Calculated properties

According to r²SCAN+rVV10, tetrakis(dimethylamido)hafnium adsorbed on a full inhibitor layer of imidazole (bound by imidazole → C3H3N2* + ½ H2; 6.1 per nm²), less one molecule per cell, on W(110) (clean surface) (simulation cell cross-section 1.48 nm²) (remark: not checked against measurements; the inhibitors move aside, over an unknown barrier) has a molecular ΔE_ads (negative for binding) of -1.20 eV. According to optB88-vdW//r²SCAN+rVV10, bis(ethylcyclopentadienyl)ruthenium adsorbed on a full inhibitor layer of imidazole (bound by imidazole → C3H3N2* + ½ H2; 4.4 per nm²), less one molecule per cell, on Ru(0001) (clean surface) (simulation cell cross-section 1.57 nm²) (remark: not checked against measurements) has a molecular ΔE_ads (negative for binding) of -1.02 eV. At the HSE06-D3(BJ)//r²SCAN+rVV10 level, tetrakis(ethylmethylamido)hafnium adsorbed on a full inhibitor layer of ethanol (bound by EtOH + OH* → C2H5O* + H2O; 5.9 per nm²), less one molecule per cell, on OH-terminated amorphous HfO2 (6.7 OH nm⁻²) (simulation cell cross-section 1.19 nm²) (remark: not checked against measurements; crowded by its periodic images; one patch of a glass that a learned potential made) shows a molecular ΔE_ads (negative for binding) of -1.08 eV. At the HSE06-D3(BJ)//r²SCAN+rVV10 level, H2 adsorbed on amorphous TiO2 with 4.1 OH/nm² after O-H* + Mo(cht)(CO)3 → O-Mo(CO)3(cht·H)* (simulation cell cross-section 1.46 nm²) (remark: not checked against measurements; one patch of a glass that a learned potential made) shows a molecular ΔE_ads (negative for binding) of -0.13 eV.